Computed values

## orthorhombic AgSi (space group Immm, No. 71)
r2SCAN+SOC results
ΔEf: 0.30 eV atom⁻¹

## MoCdInF6 (space group P312)
MS-PBEl results
ΔEf: -1.98 eV atom⁻¹

## orthorhombic BaAsF (space group Cmcm, No. 63)
r2SCAN results
ΔEf: -2.60 eV atom⁻¹

## trigonal Ti3NbGa2N2 (space group P3m1, No. 156)
SevenNet-0 (machine-learned potential) results
ΔEf: -1.15 eV atom⁻¹

## NaAgPo (space group P4/nmm)
PBEsol results
ΔEf: -0.38 eV atom⁻¹

## monoclinic Hf3SnSe6Te2 (space group P2/m, No. 10)
HSE06+D3(BJ) results
ΔEf: -1.12 eV atom⁻¹

## monoclinic ordered HfTa0.5Nb0.5Si0.5Ge0.5 (space group C2/c, No. 15)
WC results
remark: doubtful: it includes the strain energy of another functional's geometry
ΔEf: -0.67 eV atom⁻¹

## hexagonal ordered PbSe0.5Te0.5 (space group P-6m2, No. 187)
HSE06 results
ΔEf: -0.42 eV atom⁻¹

## tetragonal TiWCu (space group P4/nmm, No. 129)
LDA results
remark: doubtful: it includes the strain energy of another functional's geometry
ΔEf: -0.13 eV atom⁻¹

## orthorhombic TaNbPt3 (space group Cmcm, No. 63)
r2SCAN+D3(BJ) results
ΔEf: -0.67 eV atom⁻¹

## tetragonal Pd2ZnAl (space group P4/mmm, No. 123)
PET-OMat-S (machine-learned potential) results
ΔEf: -0.73 eV atom⁻¹

## hexagonal NaGeAs (space group P6_3mc, No. 186)
PBEsol results
ΔEf: -0.26 eV atom⁻¹

## orthorhombic dizinc stannate (space group Imma, No. 74)
r2SCAN+D3(BJ) results
ΔEf: -1.61 eV atom⁻¹

## tetragonal LaZn2Sb (space group P4/mmm, No. 123)
MACE-MPA-0 (machine-learned potential) results
ΔEf: -0.46 eV atom⁻¹

## orthorhombic BaPbHf2O6 (space group Imm2, No. 44)
r2SCAN results
ΔEf: -3.30 eV atom⁻¹

## tetragonal Li2HgPbTe4 (space group I-42m, No. 121)
SOGGA results
ΔEf: -0.32 eV atom⁻¹

## orthorhombic HfAgGa (space group Amm2, No. 38)
WC results
remark: doubtful: it includes the strain energy of another functional's geometry
ΔEf: -0.30 eV atom⁻¹

## tetragonal LaFe2SiP (space group I4mm, No. 107)
RPA@r2SCAN results
ΔEf: -0.74 eV atom⁻¹

## 2H-ScCuO2 (space group P63/mmc)
PBEsol results
ΔEf: -2.44 eV atom⁻¹

## rhombohedral Ca2Au3Si (space group R-3m, No. 166)
MACE-MPA-0 (machine-learned potential) results
ΔEf: -0.56 eV atom⁻¹

## BaSr2Zn (space group I4/mmm)
r2SCAN+SOC results
ΔEf: -0.09 eV atom⁻¹

## monoclinic Ti2W2C3 (space group C2/m, No. 12)
PBEsol results
ΔEf: -0.61 eV atom⁻¹

## orthorhombic Hf2Zn3Ga (space group Pmm2, No. 25)
r2SCAN+SOC results
remark: doubtful: it includes the strain energy of another functional's geometry
ΔEf: -0.36 eV atom⁻¹

## NaHSe (space group P21/m)
rSCAN results
remark: doubtful: it includes the strain energy of another functional's geometry
ΔEf: -0.71 eV atom⁻¹
observed: NaHSe (II, R-3m): formation enthalpy = -27.8 kcal/mol

## tetragonal MgLaSn (space group P4/nmm, No. 129)
MACE-MPA-0 (machine-learned potential) results
ΔEf: -0.59 eV atom⁻¹

## orthorhombic ZrRhSi (space group Pnma, No. 62)
PBEsol results
ΔEf: -1.16 eV atom⁻¹

## monoclinic ordered Zn0.5Hg0.5Se (space group Cm, No. 8)
vdW-DF3-opt1 results
ΔEf: -0.42 eV atom⁻¹

## Zr5Ga (space group P4/mmm)
r2SCAN+SOC results
ΔEf: -0.16 eV atom⁻¹

## tetragonal KAgH3 (space group I4/mmm, No. 139)
HSE06 results
ΔEf: 0.02 eV atom⁻¹

## trigonal NbWTiC3 (space group P3m1, No. 156)
r2SCAN+rVV10 results
ΔEf: -0.05 eV atom⁻¹

## tetragonal Mg5InAl (space group P4/mmm, No. 123)
SCAN+rVV10 results
ΔEf: 0.00 eV atom⁻¹

## orthorhombic SrGe4Se2S3 (space group Immm, No. 71)
vdW-DF2 results
ΔEf: -0.69 eV atom⁻¹